DFT results

thortveitite-type scandium disilicate by r2SCAN => ρ 3.39 g cm⁻³, energy of cohesion 6.83 eV atom⁻¹ [measured: density = 3.3 g/cm³ (thortveitite)]
Sn2Ni2VSc (P-4m2) by PBE => ρ 6.96 g cm⁻³, energy relative to the most stable decomposition products 1 meV per atom, energy of cohesion 4.64 eV atom⁻¹
CoCaO3 (P2_1/c) by r2SCAN+U => ρ 4.56 g cm⁻³, energy relative to the most stable decomposition products 82 meV per atom
Cu2Ni6Co9Y2 (R-3m) by r2SCAN => ρ 8.28 g cm⁻³, energy relative to the most stable decomposition products 36 meV per atom, energy of cohesion 4.67 eV atom⁻¹, Fermi-level density of states 0.51 per eV per atom
YMgFe3Co (R3m) by r2SCAN => ρ 6.17 g cm⁻³, energy relative to the most stable decomposition products 134 meV per atom, energy of cohesion 4.08 eV atom⁻¹, Fermi-level density of states 0.89 per eV per atom
AlV2B2 (Cmmm) by r2SCAN => ρ 4.88 g cm⁻³, energy relative to the most stable decomposition products 82 meV per atom, energy of cohesion 5.72 eV atom⁻¹, Fermi-level density of states 0.30 per eV per atom
AgTlF6 (P-1) by r2SCAN => ρ 6.78 g cm⁻³, energy relative to the most stable decomposition products 38 meV per atom, energy of cohesion 2.82 eV atom⁻¹
potassium hydrogen sulfide (P2_1/m) by r2SCAN+rVV10 => ρ 1.78 g cm⁻³, energy relative to the most stable decomposition products -173 meV per atom, energy of cohesion 3.03 eV atom⁻¹ [measured: KSH (R-3m): density = 1.69 g/cm³]